Calculated properties

Q: What does HISS give for SrY₄In₅ (P4/mmm)?
A: The theoretical band gap is 0.00 eV.

Task: estimate the r2SCAN meta-GGA result for Mo₂WAl₃O₁₂ (C2/m).
Answer: theoretical band gap 0.00 eV

Q: What does HSE06 hybrid DFT give for the (010) Pb₃S₂Se surface (P2₁/m) (slab thickness = 6.0 Å)?
A: The ionization energy is 4.78 eV.

Q: What does r2SCAN meta-GGA give for Rh₄CoGa₅ (P4/mmm) (remark: doubtful)?
A: The elastic constant C44 is 89.00 GPa, the Poisson's ratio (Hill average) is 0.318, the longitudinal speed of sound in a polycrystal is 5.450 km/s, the transverse speed of sound in a polycrystal is 2.815 km/s and the elastic Debye temperature is 396.9 K.

Q: What does SCAN+rVV10 give for a neutral palladium-site vacancy (V_Pd) in Sr₂Pd₄Zn₅ (Fmmm) (33-site supercell)?
A: The density of states within about 0.4 eV of the Fermi level is 0.351 states/eV per atom.

Task: estimate the HSE06 hybrid DFT result for Y6FeSn2 (P-62m).
Answer: theoretical band gap 0.00 eV

Q: What does r2SCAN+rVV10 give for Co₃Te₄ (R3̄m)?
A: The density of states within about 0.4 eV of the Fermi level is 0.654 states/eV per atom, the spin polarisation near the Fermi level is -27.11 % and the largest spin moment on one atom is 1.342 μB.

Task: estimate the DFT (PBEsol) result for RuCo4Cu3 (Pmmm).
Answer: magnetic moment 0.95 μB per atom

Q: What does r2SCAN+SOC give for tantalum incorporated on the calcium sublattice (Ta_Ca) in Ca₂Zn₇Al (P4̄m2) (1-in-8 replacement)?
A: The density of states within about 0.4 eV of the Fermi level is 0.397 states/eV per atom.

Task: estimate the r2SCAN meta-GGA result for the (112̄0) SrMg₂P₂ surface (P3̄m1) (slab thickness = 6.4 Å).
Answer: theoretical band gap 1.27 eV

Q: What does DFT-LDA give for the (101) MnAl surface (P4/mmm) (slab thickness = 8.5 Å)?
A: The work function is 4.71 eV.

Q: What does DFT (PBEsol) give for a neutral Fe vacancy in Hf3Ru4Fe (P4/mmm) (32-atom cell)?
A: The density of states within about 0.4 eV of the Fermi level is 0.594 states/eV per atom, the spin polarisation near the Fermi level is 12.97 %, the net spin moment of the cell is 11.06 μB and the largest spin moment on one atom is 3.090 μB.

Q: What does HSE06 hybrid DFT give for a neutral Sb vacancy in AuNiSb (F-43m) (24-atom cell, from the pure elements) (remark: doubtful: it includes the strain energy of another functional's geometry)?
A: The formation energy is 2.63 eV.

Q: What does vdW-DF2 give for the (11-20) surface of LaAuO (R-3m) (10.1 Å film)?
A: The theoretical smallest direct gap is 1.189 eV.

Q: What does mBEEF give for ruthenium incorporated on the iron sublattice (Ru_Fe) in Zr₂Nb₃Fe (R3̄m) (1-in-4 replacement)?
A: The density of states within about 0.4 eV of the Fermi level is 0.903 states/eV per atom.

Task: estimate the rMS-RPBEl result for silicon incorporated on the aluminum sublattice (Si_Al) in InAlAs₂ (P3m1) (1-in-9 replacement) (remark: doubtful).
Answer: substitution energy 1.88 eV

Task: estimate the HSE06 hybrid DFT result for the (100) In₃Al₂PAs₄ surface (Imm2) (slab thickness = 6.2 Å).
Answer: ionization energy 5.47 eV

Task: estimate the DFT (PBEsol) result for Rh₂AgCu₃ (P4/mmm).
Answer: magnetic moment 0.14 μB per atom

Q: What does PBEsol+D3(BJ) give for Ca₄Ga₂Al (R3̄m)?
A: The density of states within about 0.2 eV of the Fermi level is 0.575 states/eV per atom.

Task: estimate the r2SCAN meta-GGA result for neutral molybdenum on the silicon site (Mo_Si) (next to 10 Mo) in Mo₁₀Si₅P (C2) (vs. pure elements, 32 atoms/cell).
Answer: formation energy 1.88 eV

Task: estimate the r2SCAN+D3(BJ)-ATM result for the (100) surface of ScPdCu (Cmcm) (8.5 Å film).
Answer: surface energy 1.76 J/m²

Task: estimate the r2SCAN meta-GGA result for the (100) surface of Zr2AuGe2 (P4/mbm) (10.2 Å film).
Answer: mean distance to the nearest neighbour 2.637 Å, distance between the film's outermost nuclei 8.838 Å and shortest distance between two atoms 2.480 Å

Q: What does r2SCAN meta-GGA give for the (10-10) surface of NiGaF6 (R-3) (4.2 Å film)?
A: The electron affinity is 8.61 eV.

Task: estimate the DFT (PBEsol) result for the (100) CsSrBi surface (P4/nmm) (slab thickness = 11.4 Å).
Answer: electron affinity 2.29 eV

Q: What does DFT (PBEsol) give for inverse Heusler Fe₂CoAl?
A: The bulk modulus is 200 GPa.

Task: estimate the r2SCAN+SOC result for the (10-10) surface of RuAl6Si2 (P-62m) (11.7 Å film).
Answer: surface energy 0.80 J/m²

Q: What does r2SCAN meta-GGA give for a (001) slab of coldwellite (Pd₃Ag₂S) (slab thickness = 7.2 Å)?
A: The density of states within about 0.2 eV of the Fermi level is 0.502 states/eV per atom.

Q: What does HSE06 hybrid DFT give for CrWB₈ (Pmmm)?
A: The volume is 7.9 Å³ per atom.

Task: estimate the r2SCAN meta-GGA result for Ti4Mn2Rh4Au2Al3Ga (Fmm2).
Answer: formation energy -0.69 eV per atom

Q: What does r2SCAN meta-GGA give for nitrogen incorporated on the sulfur sublattice (N_S) in CrSnS₂ (P1̄) (1-in-16 replacement) (remark: doubtful: the result may owe much to the strain of another method's geometry)?
A: The density of states within about 0.4 eV of the Fermi level is 0.247 states/eV per atom, the net spin moment of the cell is 0.066 μB and the largest spin moment on one atom is 2.595 μB.

Task: estimate the PBEsol+U result for a neutral copper interstitial defect (Cuᵢ) in ZrVO₄ (P2/c) (24-site supercell).
Answer: net spin moment of the cell 5 μB and largest spin moment on one atom 1.719 μB

Q: What does DFT (PBEsol) give for a neutral Te interstitial in Zn5SSe2Te2 (Cm) (30-atom cell, from the pure elements)?
A: The formation energy is 2.50 eV.